Simulation summary

With r²SCAN+rVV10, we obtain for initially clean W(110) after adsorption of 14.2 N atoms per nm² (periodic surface cell, 0.85 nm² in area) (remark: a rebuilt layer, which a real surface needn't reach; from a provisional projection) a mean ICOHP per N–W bond for added N coordinated to 4 W and lying more than 0.6 Å below at least one of them of -4.56 eV and a N–W bond order ⟨ICOBI⟩ for added N with 4-fold W coordination and at least one bonded W more than 0.6 Å above it of 0.62.